Within DFT-r2SCAN, monoclinic SrHoNiH5 [P2_1/m, No. 11] is found to have a volume per atom of 11.0 Å³ per atom.